{"formula": "a-InGaZnO (In:Ga:Zn = 2:3:1)", "case": "O atom (bonded to 2 In, 1 Ga and 1 Zn; 3.42 Å from the defect) at an O vacancy (charge 0; the missing O was bonded to 2 In and 1 Ga; nearest metals Ga at 1.5 Å, In at 2.4 Å, In at 2.5 Å, Zn at 2.9 Å and Ga at 2.9 Å)", "xc": "r²SCAN", "remark": "such values missed their lab check; a learned potential made the glass", "C_Q (e²qQ/h) of ¹⁷O [MHz]": -3.04, "EFG asymmetry parameter η": 0.39}
{"formula": "unmodified aluminum (111)", "case": "ordered monolayer of the carboxylic acid C11H5F17O2 (R-COOH → RCOO* + ½ H2, R = 1H,1H,2H,2H-perfluorodecyl), 1-molecule cell, 2.9 molecules/nm²", "xc": "BEEF-vdW on rev-vdW-DF2 geometries", "remark": "not checked against measurements", "bare-substrate work function [eV]": 4.26}
{"formula": "the reaction HCOOH* → HCOO* + H* on Ir(211) precovered with 1.6 (Cp) per nm²", "case": "1.82 nm² cell", "xc": "rev-vdW-DF2", "remark": "not checked against measurements", "reaction energy for separately adsorbed reactants and products [eV]": -1.21}
{"formula": "bare monoclinic ZrO2(-111)", "case": "Cl atom (bonded to Si; Cl-Si 2.04 Å; one of 2 alike) of intact adsorbed Si2Cl6, coverage 0.75 per nm²", "xc": "HSE06 ΔSCF on r²SCAN+rVV10 geometries", "remark": "its lab check passed, but had no case like this; at best metastable, as a reacted form is lower", "Cl 2p3/2 binding energy (referenced to the vacuum level of the adsorbate-free surface, calibrated to one measured line) [eV]": 204.83}
{"formula": "β-gallium(III) oxide", "sg": "#12", "case": "Sb substitutional on Ga (Sb_Ga), Ga site type: 6 × O at mean 2.00 Å, spin polarization 0 μB at q = +2 and 1 μB at q = +1", "xc": "HISS", "remark": "one charge is never the lowest (negative U); such values missed their lab check", "vertical defect-to-conduction-band transition energy, initial charge +1 [eV]": 2.43}
{"formula": "polar orthorhombic (Pca21) ZrO2 with Ba on 6.25% of the cation sites and compensating vacancies on 3.12% of the O sites", "case": "clamped to the polar phase's (111) plane at -2% biaxial strain, in its own lowest orientation, one quasi-random Zr30Ba2O62 cell", "xc": "LDA", "remark": "not checked against measurements", "shortest pseudocubic lattice parameter [Å]": 4.970, "middle pseudocubic lattice parameter [Å]": 5.048, "largest of the three pseudocubic cell lengths [Å]": 5.218}
{"formula": "a-InGaZnO (In:Ga:Zn = 1:1:2)", "case": "O atom (neighbours Ga at 1.82 Å (which has 3 O), Zn at 1.90 Å (4 O), Zn at 1.98 Å (5 O); 5.04 Å from the defect) at an O vacancy (charge +1; the missing O was bonded to 2 Ga and 1 Zn; nearest metals Ga at 1.9 Å, Zn at 2.3 Å, Ga at 2.4 Å, Zn at 3.1 Å and Ga at 3.5 Å)", "xc": "r²SCAN", "remark": "not checked against measurements; a learned potential made the glass; this form is never the stable one in HSE06", "¹⁷O a_iso [MHz]": -46.5, "smallest-magnitude principal value of the ¹⁷O hyperfine tensor [MHz]": -36.3, "¹⁷O hyperfine coupling Ayy (intermediate-magnitude principal value) [MHz]": -36.5, "principal ¹⁷O hyperfine coupling constant of largest magnitude [MHz]": -66.8}
{"formula": "β-Si₃N₄(0001) surface with 6.0 NH₂ and 6.0 NH groups per nm²", "case": "Zr atom (in C6H18N3Zr; bonded to 3 N, and to 2 N of the surface) of the adsorbed product of the step N-Zr(NEtMe)3* + NH3 → N-Zr(NH2)(NEtMe)2* + HNEtMe (earlier: Zr(NEtMe)4 binds at N-H and loses NEtMe as HNEtMe), surface concentration Γ = 0.67 nm⁻²", "xc": "PBEsol ΔSCF on r²SCAN+rVV10 geometries", "remark": "not checked against measurements; the product may have lower forms; less sure for a transition metal in a compound", "core-level Zr 3d5/2 binding-energy shift (relative to Zr bonded to 4 N in gaseous Zr(NEtMe)4) [eV]": -1.00}
{"formula": "GaAs (gallium(III) arsenide)", "sg": "#216", "case": "Zn interstitial at the As core of the perfect 60° dislocation, Burgers vector 1/2⟨110⟩, line along ⟨110⟩, glide plane (111), core structure: glide set, with a 5/7 ring and a single period, one defect per 16.0 Å of line", "xc": "r²SCAN", "remark": "this method missed its lab check in Si; the core shifts or is rebuilt, so it depends on the defects' spacing", "Eb to the dislocation (Eb > 0 attractive), EF − E_VBM = 0.16 eV [eV]": 1.69, "Eb to the dislocation (Eb > 0 attractive), EF − E_VBM = 0.72 eV [eV]": 2.19}
{"formula": "gaseous WF3", "case": "name: tungsten trifluoride", "xc": "binary-encounter-Bethe (BEB) theory on G0W0 levels//ωB97X-D3(BJ)", "remark": "not checked against measurements; a ground state's spin is unsure", "peak electron-impact total ionization cross section (TICS) [Å²]": 8.54, "peak position of the electron-impact ionization cross section [eV]": 100}
{"formula": "Ga₃AlP₄", "sg": "#215", "case": "Ba substitutional on Ga (Ba_Ga), atomically ordered alloy", "xc": "r²SCAN with HSE06 band edges", "remark": "such peaks were too low in GaN; this method missed its lab check on levels", "peak photon energy emitted if electron capture by the 0 charge state is radiative [eV]": 0.92}
{"formula": "amorphous phase of HfSiO₄", "case": "reaction Hf-O + HBr → Hf-Br + H-O of one molecule with one Hf-O bond, cleavage of one 1.99 Å bond chosen for a low-lying transition state, between an attacked Hf bonded to 5 O and a leaving O bonded to 1 Si and 1 Hf with a bond angle of 109°", "xc": "rev-vdW-DF2 on r²SCAN+rVV10 geometries", "remark": "barely checked against measurements; a learned potential made the glass; probably about 0.2 eV too low, to judge by coupled cluster on molecules; the search is unsure in glasses with a metal; the attacked bond doesn't fully break", "energy of the activated complex relative to the free gas and the bare glass [eV]": -0.07, "barrier to reaction from the molecule's energetically most favourable state beside the bond [eV]": 0.34}
{"formula": "wurtzite ZnO containing 8.33 at.% cadmium relative to total cations", "case": "(0001) film, εxx = εyy = -3%, single SQS cell (Zn₄₄Cd₄O₄₈)", "xc": "LDA", "remark": "not checked against measurements; the gap is narrow, which makes responses unsure", "piezoelectrically stiffened longitudinal sound velocity along the c axis [km s⁻¹]": 6.96}
{"formula": "monoclinic HfO2", "sg": "P21/c", "case": "Al on Hf's site next to In on Hf's site, charge -2, atom: In with 7 O at 2.11 to 2.54 Å, part of the defect", "xc": "HSE06 ΔSCF on r²SCAN geometries", "remark": "such values missed their lab check, which had only other elements", "ΔEB(In 3d) relative to In_Hf (q = -1) [eV]": -0.01}
{"formula": "dimerized Si(100)-(2×1) slab with one Si–NH₂ and one Si–H bond per dimer (all Si–NH₂ on the same side of the row)", "case": "band of the symmetric N-H stretch of NH2 bonded to Si (3 modes per cell) at the reacting site before the step N-H* + SiMe3(NMe2) → N-SiMe3* + HNMe2, A_cell = 1.2 nm²", "xc": "r²SCAN+rVV10", "remark": "not checked against measurements", "infrared intensity per cell for polarization perpendicular to the surface [km/mol]": 10}
{"formula": "single Mg adatom on clean GaN(101̄0)", "xc": "HSE06+D3(BJ)//r²SCAN+rVV10", "remark": "the same calculation in r2SCAN+rVV10 missed its lab check on metal adatoms; the adatom is metastable, as it's lower once it enters or rearranges the surface", "E_ads (vs. isolated atom, negative = bound) [eV]": -1.762}
{"formula": "wurtzite AlN(0001) slab between two TiC(110) contacts held at equal potential", "case": "t = 8 cation layers, B1 TiC strain-matched to the film, single-domain state", "xc": "r²SCAN+rVV10", "remark": "not checked against measurements; an electrode reconstructed; an interface reacted", "Pz(film center)/Pz(bulk) [%]": 99}
{"formula": "bare NiSi(010), in the setting Pnma, whose b is the shortest axis", "case": "C atom (bonded to H, 2 C and Ru, and to Ni of the surface) of intact adsorbed RuCp2, coverage 0.89 per nm²", "xc": "r²SCAN on r²SCAN+rVV10 geometries", "remark": "the thin slab distorts; the surface is metastable, as it has a lower form; partly dissociated, with a bond stretched by over 18%", "ground-state partial charge on C from Bader analysis [e]": -0.20, "Bader atomic charge q(C) in the core-hole final state, hole charge counted [e]": -1.19, "ΔN_Bader of the adsorbate (core-hole state minus ground state, overestimates charge transfer)": 0.79}
{"formula": "unmodified rhodium (111)", "case": "ordered monolayer of the sulfonic acid C6H6O3S (R-SO3H → RSO3* + ½ H2, R = phenyl), 1-molecule cell, 3.22 molecules/nm²", "xc": "rev-vdW-DF2", "remark": "this kind of calculation missed its lab check; such tilts were far too large", "chain tilt with respect to the substrate normal [degrees]": 3}
{"formula": "single adsorbed tungsten atom on (111)-oriented gold strained 3% in biaxial tension", "xc": "transition-state theory on r²SCAN+rVV10", "remark": "not checked against measurements; the adatom is metastable, as it's lower once it enters or rearranges the surface", "surface-diffusion hop rate per path, lowest-barrier direction, 25 °C [s⁻¹]": 4e+08, "surface-diffusion hop rate per path, lowest-barrier direction, 100 °C [s⁻¹]": 2.4e+09, "surface-diffusion hop rate per path, lowest-barrier direction, 250 °C [s⁻¹]": 1.9e+10, "surface-diffusion hop rate per path, lowest-barrier direction, 400 °C [s⁻¹]": 5.9e+10}
{"formula": "thallium-doped SiGe (F-43m) with a dopant concentration of 3.7×10²⁰ atoms/cm³ (1.56% of the silicon replaced)", "case": "ordered alloy phase, periodic dopants in the neutral charge state, undoped r2SCAN lattice vectors, spin-orbit effects omitted", "xc": "TASK on r²SCAN geometries", "remark": "not checked against measurements", "energy of the VBM above the Fermi level for the undoped host at the same hole concentration, assuming rigid bands [eV]": 0.213, "rigid-band density of states at the Fermi level of the undoped host at the same hole concentration [per eV per cm³]": 2.7e+21}
{"formula": "Ti substituting for Ni at the coincidence interface of Si-terminated NiSi2(111) with O-terminated α-quartz SiO2(0001)", "case": "substituting for Ni 2.3 Å from the interface plane, one solute atom per 0.88 nm², matched at 7:4 surface cells, rotated by 19.1°, SiO2 strained by 2.4% and 2.4%", "xc": "r²SCAN", "remark": "not checked against measurements; an idealized interface, with no sites tried inside the SiO2; the partner has distorted; the two sides sheared, so it depends on the coverage", "segregation energy from its most stable form, off the lattice sites beside an empty Ni site, in bulk NiSi2 (negative if bound) [eV]": -0.50}
{"formula": "Sc(cyclo[CCHCHCHCH])CpCl adsorbed on Sc/Si-terminated ScSi(010) (axes c < a < b)", "xc": "rev-vdW-DF2", "smallest bond length between Sc of the adsorbate and Si of the surface [Å]": 2.98, "shortest bond from adsorbate Sc to surface Sc [Å]": 3.35, "smallest bond length between C of the adsorbate and Sc of the surface [Å]": 2.29, "smallest bond length between H of the adsorbate and Sc of the surface [Å]": 2.28, "smallest bond length between Cl of the adsorbate and Sc of the surface [Å]": 2.49, "longest Sc–C bond in the adsorbed species [Å]": 2.54}
{"formula": "cubic yttria", "sg": "#206", "case": "diffusion of the Zr_Y-V_Y complex, path: the lowest for long-range travel, charge -2", "xc": "r²SCAN", "remark": "a rival form or path lies close; not checked against measurements", "migration barrier at a hydrostatic volumetric strain of -1.5% [eV]": 3.443, "migration barrier at a hydrostatic volumetric strain of +1.5% [eV]": 3.290, "lowest migration barrier over all orientations under -2% biaxial strain in the (001) plane [eV]": 3.226, "lowest migration barrier over all orientations under +2% biaxial strain in the (001) plane [eV]": 2.905, "diffusion barrier for the most favourable orientation under uniaxial [110] loading, strain -1% [eV]": 3.376, "diffusion barrier for the most favourable orientation under uniaxial [110] loading, strain +1% [eV]": 3.276}
{"formula": "an N vacancy near the interface of HfO2 on GaN(0001)", "case": "0.9 Å into the GaN from interface 2, the N face, (000-1), of GaN against HfO2, at a site bonded to 3 Ga + 1 Hf", "xc": "HSE06", "remark": "one site in one model; a metastable level; this method missed its lab check; includes rebonding", "vertical trap level above EV of GaN, charge state 0 → -1 [eV]": 3.39, "lattice relaxation energy following the vertical 0 → -1 transition [eV]": 0.74, "vertical trap level above EV of GaN, charge state -1 → 0 [eV]": 1.86, "lattice relaxation energy following the vertical -1 → 0 transition [eV]": 0.80, "configuration coordinate displacement ΔQ for the 0/-1 transition [amu^½ Å]": 8.6}
{"formula": "zinc-blende aluminum arsenide", "case": "vanadium substitutional on Al, most favourable atomic arrangement for each defect charge", "xc": "r²SCAN", "remark": "not checked against measurements", "lowest principal value of the elastic dipole tensor for q = -1, EF = E_VBM (positive = expansive) [eV]": 1.2, "second-largest principal value of the elastic dipole tensor Pij at q = -1 with the Fermi level at the valence band edge (positive sign for expansion) [eV]": 1.2, "largest principal value of the elastic dipole tensor in charge state -1 with the Fermi level at the VBM (positive for lattice expansion) [eV]": 4.5}
{"formula": "Y-doped tetragonal HfO₂ (P42/nmc, 6.25% cation substitution, 1.56% of O sites vacant for charge compensation) with dopants sequentially filling adjacent cation planes perpendicular to the b axis of the polar phase", "case": "σ = 0, Hf₃₀Y₂O₆₃ supercell", "xc": "LDA", "remark": "the same calculation in r2SCAN+rVV10 missed its lab check; the tetragonal cell is distorted, and is tetragonal only on average; the cell is held, and may deform if free; functionals disagree widely", "mean static relative permittivity at constant strain": 48.2, "smallest principal component of the clamped static dielectric tensor": 20.9, "intermediate principal component of the static permittivity tensor (clamped)": 55.1, "largest eigenvalue of the static dielectric tensor at fixed strain": 68.7}
{"formula": "polar orthorhombic (Pca21) HfO2 with Ca on 6.25% of the cation sites and Nb on 12.5% of the cation sites", "case": "stress-free, one quasi-random Hf26Nb4Ca2O64 cell, uniform polarization reversal with the polar and spacer layers swapping roles", "xc": "PBEsol", "remark": "not checked against measurements", "energy difference between the reversed and initial states at fixed dopant positions [meV per formula unit]": 4.5, "ferroelectric polarization Ps along c, half of the total reversal 2P_s [μC/cm2]": 53.4}
{"formula": "dissociation of adsorbed CH₃OH into adsorbed CH₃O and H on I-precovered Mo(321) (6.3 I atoms per nm²)", "case": "lateral cell area: 1.11 nm²", "xc": "harmonic transition-state theory on optB88-vdW//rev-vdW-DF2", "remark": "the same calculation in rev-vdW-DF2 missed its lab check on clean surfaces' barriers; the layer rearranges into a higher form than its reference, and a lower one may exist; any barrier to entering the layer is left out", "log10(reaction probability per collision from the gas) at 300 °C, site blocking by the layer ignored": -1.1}
{"formula": "a-Al₂O₃ with 7.2 F/nm²", "case": "ligand transfer F* + SiCl(CH3)3 → Cl* + SiF(CH3)3, which hands Cl to a top Al atom (originally bonded to 2 O and 2 F), A = 1.11 nm² per surface cell", "xc": "r²SCAN+rVV10", "remark": "one patch of a glass that a learned potential made; the surface is metastable, as it has a lower form", "equilibrium length of the newly formed Cl-Al bond in the optimized product structure [Å]": 2.08}
{"formula": "a-InGaZnO (In:Ga:Zn = 1:4:1)", "case": "Zn atom (bonded to 4 O; to 5 O without the defect; 2.26 Å from the defect) at an O vacancy holding one H (charge +1; as H on metal; the missing O was bonded to 2 Ga and 1 Zn; nearest metals Ga at 1.9 Å, Ga at 1.9 Å, Zn at 2.3 Å, Zn at 3.6 Å and Zn at 3.7 Å)", "xc": "LAK on r²SCAN geometries", "remark": "such values missed their lab check; a learned potential made the glass", "⁶⁷Zn quadrupolar coupling constant C_Q [MHz]": 23.8}
{"formula": "free-standing ZrO₂ slab (parent phase: polar orthorhombic Pca21, orientation: (111), cation layers: 6)", "case": "polar axis [001], 1×2 slab with 2 OH⁻ added to the positively poled face and 2 H⁺ to the negatively poled face, 2 Zr replaced by Al and 1 O removed per 92 Å² cell, Al in the outermost cation layer of the negatively poled face", "xc": "r²SCAN on r²SCAN+rVV10 geometries", "remark": "not checked against measurements; includes a lasting rearrangement of the host; sensitive to the arrangement of H", "change in vacuum-level offset upon doping (positive-polarization face minus negative-polarization face) [eV]": -0.13}